Simulation summary

crystal; space group; case; functional; heat of formation [eV per atom]
NbSe5; Cmcm; isolated sheet, 1 ML; rVV10; -0.29